DFT results

[DFT-LDA] (11-20)-oriented As4 Ga5 P1 surface (R3m), 6.0 Å film: computed electronic band gap = 0.33 eV [measured: bulk GaP0.2As0.8 (alloy, F-43m): band gap 1.65 eV (300 K, direct, electroreflectance)]
[DFT-LDA] (010)-oriented Li1 Na1 O4 Ti2 surface (C2/m), 5.8 Å film: electron work function = 2.60 eV
[PET-MAD-S 1.6 (machine-learned potential)] HfZrTaSe6 (P312) (remark: doubtful: it includes the strain energy of another functional's geometry): formation energy from the elements = -1.30 eV atom⁻¹
[DFT (PBEsol)] C11b Cr2Al (I4/mmm), (100) surface, 5.8 Å film (remark: doubtful): N(E) within ~0.2 eV of EF = 1.026 states/eV per atom
[HSE06 hybrid DFT] Hf1 Mg4 O8 Ti1 (C2/m): computed widest DOS gap near the Fermi level EF = 4.609 eV, computed E_gap (HOMO-LUMO) = 4.609 eV
[DFT (PBE)] (111)-oriented Ag1 Al3 surface (Pm-3m), 14.1 Å film (remark: doubtful): N(E) within ~0.2 eV of EF = 0.441 states/eV per atom
[DFT (PBE)] hexagonal perovskite RbNiCl3, neutral rubidium vacancy (V_Rb), 30-atom cell: net spin magnetisation per cell = 11 μ_B, highest spin magnetic moment among all atomic sites = 1.347 μ_B
[DFT (PBE)] N3 Nb2 V1 (P-62m): computed electronic band gap = 0.00 eV
[PW91] Cd2 Cs1 K1 N4 Y2 (I-42m): formation energy from the elements = -0.58 eV atom⁻¹
[DFT-LDA] C2 Ge1 Si1 (P-4m2), arsenic atom occupying a carbon lattice site (As_C) (next to 4 Si), 1 in 16 (remark: doubtful: it includes the strain energy of another functional's geometry): energy of substitution = 2.98 eV
[LDA+U] Mo1 O6 W1 (Pm), tantalum atom occupying a tungsten lattice site (Ta_W), 1 in 4: net spin magnetisation per cell = 1 μ_B, highest spin magnetic moment among all atomic sites = 0.550 μ_B
[r2SCAN meta-GGA] Ta2NbCN2 (Amm2): N(E) within ~0.2 eV of EF = 0.218 states/eV per atom